Calculated properties

B2GP-PLYP-D3(BJ)//ωB97X-D3(BJ) predicts that the gas-phase dissociation Zr(MeCp)(OMe) → Zr(OMe) + MeCp (remark: not checked against measurements; spin-contaminated) has a 0 K bond dissociation energy of 4.60 eV. TASK gives N substituting for O together with added F near the amorphous SiO2/amorphous InGaZnO4 interface (structural model 2) (d_int = 6.4 Å (in a-InGaZnO4, from interface #1)) (remark: one site in one model; shallow levels aren't counted; a nearby site is lower; a lower state of another sort isn't counted; includes a wider rearrangement of the stack; its depth differs with its charge) an energetically favored charge state with the Fermi level at the top of the valence band of amorphous InGaZnO4 of 4 e and an equilibrium charge state at EF = EC in a-InGaZnO4 of -2 e. r2SCAN+rVV10 predicts that polar orthorhombic (Pca21) ZrO2 with Er on 6.25% of the cation sites and compensating vacancies on 1.56% of the O sites (stress-free, one quasi-random Zr30Er2O63 cell) has an effective coordination of Er atoms of 6.4, a mean bond length of erbium atoms of 2.251 Å, an effective coordination of Zr atoms of 6.6, a mean bond length of zirconium atoms of 2.144 Å, an effective coordination of O atoms of 3.4 and a mean bond length of oxygen atoms of 2.147 Å. r2SCAN+rVV10 gives wz-GaN with a cation-site In concentration of 16.7% ((0001) film, +2% epitaxial strain, one Ga40In8N48 SQS supercell) (remark: this method missed its lab check) an ordinary component of the high-frequency dielectric tensor, E ⊥ c of 5.94 and an electronic contribution-only relative permittivity ε∞,33, 3 ∥ c of 5.96. RPBE on r2SCAN geometries gives vacancy-mediated ruthenium diffusion in W (Im-3m, no. 229) (occupying the W lattice site, associated with a missing W atom) (remark: not checked against measurements) a migration barrier in all three dimensions of 1.60 eV, an E_saddle,max (solute hops) − E_min (solute–vacancy pair) of 1.19 eV and an Eb(solute–vacancy), with Eb > 0 for attraction of 0.48 eV. collision theory for hard spheres 5 Å across gives the insertion Ga(CH3)3(g) + SiH2(g) → Ga(SiH2CH3)(CH3)2(g) (remark: not checked against measurements; no saddle was found, and the real rate may be far lower; may be far slower at low pressure) a log10 k∞ at 100 °C (upper limit, k∞ in cm³ molecule⁻¹ s⁻¹) of -9.3, a log10 k∞ at 200 °C (upper limit, k∞ in cm³ molecule⁻¹ s⁻¹) of -9.3, a log10 k∞ at 300 °C (upper limit, k∞ in cm³ molecule⁻¹ s⁻¹) of -9.3 and a log10 k∞ at 400 °C (upper limit, k∞ in cm³ molecule⁻¹ s⁻¹) of -9.2. PBE0-D3(BJ) gives the gas-phase reaction TiMeCl3 → TiMeCl2 + Cl a Ti-Cl internuclear distance to the outgoing ligand in the undissociated reactant of 2.178 Å, a summed Wiberg-Mayer bond order to the departing ligand of 1.03, a relaxed stretching force constant of the bond being broken of 253 N/m, a q_Bader(leaving ligand) in the reactant of -0.56 e and a De to unrelaxed fragments of 439 kJ mol⁻¹. detailed balance with unit sticking on r2SCAN+rVV10//rev-vdW-DF2 predicts that SiI2 adsorbed on Ni/Si-terminated NiSi(010) (axes b < a < c) (remark: the same calculation in rev-vdW-DF2 missed its lab check on binding energies) has a log10(k_des/s⁻¹) at 200 °C of -20.0, a log10(k_des/s⁻¹) at 300 °C of -13.5 and a log10(k_des/s⁻¹) at 400 °C of -9.0. transition-state theory on optB88-vdW//r2SCAN+rVV10 gives MoO2Cl2 adsorbed on a full inhibitor layer of bis(dimethylamino)dimethylsilane (bound by SiMe2(NMe2)2 → SiC4H12N* + C2H6N*; 1.1 per nm²) on bare TiN(100) (1.78 nm² cell) (remark: not checked against measurements; with estimated vibrations) an Arrhenius activation energy Ea,des for desorption of the intact molecule, T = 400 °C of 3.59 eV, a log10 of the first-order rate constant for molecular desorption in s⁻¹ at 250 °C of -15.5, a log10 of the first-order rate constant for molecular desorption in s⁻¹ at 400 °C of -7.8 and a log10 of the first-order rate constant for molecular desorption in s⁻¹ at 550 °C of -2.9. DFT-r2SCAN gives Ca2CdPt2 (Immm, no. 71) (crystal structure from r²SCAN, cell edges a, b, c in order of increasing length) a ballistic-limit conductance per cross-sectional area, current crossing the (111) plane of 0.557 ×10¹⁵ S/m². ωB97M-V/SMD//B3LYP-D4 gives the intermediate in the aqueous cleavage of the Si-Si bond of SiH-Si under the dimer of a nine-atom cage cut from Si(100) and capped with H (a cluster model of silicon) by F⁻ (3 further explicit waters, etchant at 1 mol/L, direct path with no adduct; at this point: with the bond broken and a new group on the center) a Si-Si Wiberg bond order (bond to the leaving group) of 0.05, an IAO partial charge of the central Si of 0.69 e, an IAO atomic charge on the departing Si atom of -0.26 e and a Si-F WBO (newly formed bond) of 0.53. RPBE on rescaled r2SCAN geometries gives the Mn_Cu-H_i pair in Cu (Fm-3m, no. 225) (1.93 Å pair in a 108-site cell, 4 host atoms common to both first shells, H–Cu coordination number 5) (remark: not checked against measurements) a binding energy of the complex (positive if association is favoured) of 0.044 eV. RPBE//rev-vdW-DF2 predicts that SiBr3N(CH3)2* → SiBr2N(CH3)2* + Br* on the Si-terminated C54-TiSi2(111) surface has a saddle-point energy with respect to the gaseous reactant of 1.08 eV. ωB97M-V//ωB97X-D3(BJ) predicts that gaseous AlPhCl⁻ (anion of: chloro(phenyl)aluminium) has a spin multiplicity of the ground state of 1. r2SCAN on HSE06 geometries gives the (As_Si + N_C) complex in 4H-CSi (4H polytype, charge +1, spin 1/2, on the hexagonal site of C and the quasi-cubic site of Si, about Cs symmetry, nucleus: C with 3 Si at 1.88 to 1.91 Å and 1 As at 1.92 Å, 1.92 Å from the atom with the most spin, mean of 2 alike) an integrated spin magnetization in the atom's Voronoi volume of 0.049 electrons. scalar-relativistic Hartree-Fock gives the beryllium–palladium neutral-atom pair in isolation (zero of energy at infinitely separated atoms, lowest electronic state obtained) (remark: not checked against measurements) a two-body interaction energy at 0.9 Å separation of 50.47 eV, a two-body interaction energy at 1 Å separation of 29.92 eV, a two-body interaction energy at 1.1 Å separation of 17.64 eV, a two-body interaction energy at 1.2 Å separation of 10.26 eV, a two-body interaction energy at 1.3 Å separation of 5.764 eV and a two-body interaction energy at 1.4 Å separation of 2.994 eV.